{"formula": "RhSiTe3", "sg": "R-3, #148", "xc": "r²SCAN+rVV10", "elastic shear modulus [GPa]": 20.5, "elastic modulus [GPa]": 52.0, "Poisson's ratio σ": 0.27, "ρ_calc [g/cm³]": 6.45, "bulk modulus [GPa]": 25.8, "universal elastic anisotropy index": 5.4}
{"formula": "Ca2Pt3CuGe4", "sg": "P-4m2", "xc": "DFT (r2SCAN)", "Pt 5d orbital occupancy per atom": 9.0, "centre of gravity of the occupied Pt 5d states with respect to the Fermi energy [eV]": -4.02, "Cu 3d orbital occupancy per atom": 9.7, "centre of gravity of the occupied Cu 3d states with respect to the Fermi energy [eV]": -3.28, "Ge 4s orbital occupancy per atom": 1.5, "centre of gravity of the occupied Ge 4s states with respect to the Fermi energy [eV]": -9.12}
{"formula": "C6H10MnN8O", "sg": "P-1, #2", "xc": "r²SCAN+rVV10", "net magnetic moment μ [Bohr magnetons per atom]": 0.00}
{"formula": "La6SbAs2Se3", "sg": "C2/m", "xc": "r²SCAN+rVV10", "main component Vzz of the EFG tensor at Sb [×10²¹ V/m²]": 1.56, "Sb-site field-gradient asymmetry parameter": 0.24, "absolute value of the nuclear quadrupole coupling constant of antimony [MHz]": 20.5, "highest-frequency Sb NQR line [MHz]": 6.08, "main component Vzz of the EFG tensor at As [×10²¹ V/m²]": 1.14, "As-site field-gradient asymmetry parameter": 0.12}
{"formula": "CrCuO6Sb", "sg": "P4_2nm, #102", "xc": "r²SCAN+U", "theoretical energy gap [eV]": 0.26}
{"formula": "Cs2SrMnBr6", "sg": "P-3m1", "xc": "r²SCAN+U+rVV10", "absolute value of the nuclear quadrupole coupling constant of strontium [MHz]": 30.5, "highest-frequency Sr NQR line [MHz]": 5.09, "main component Vzz of the EFG tensor at Mn [×10²¹ V/m²]": 0.00, "main component Vzz of the EFG tensor at Br [×10²¹ V/m²]": 9.16, "Br-site field-gradient asymmetry parameter": 0.52, "absolute value of the nuclear quadrupole coupling constant of bromine [MHz]": 68.4}
{"formula": "zirconium dodecaboride", "sg": "Fm-3m, #225", "xc": "DFT (r2SCAN)", "density of states at the Fermi level [per eV per atom]": 0.095}
{"formula": "AsNb2Ta", "sg": "I-4, #82", "xc": "DFT (r2SCAN)", "Bader partial charge averaged over Ta sites [e]": 0.38, "Bader partial charge averaged over Nb sites [e]": 0.58, "Bader partial charge averaged over As sites [e]": -1.54}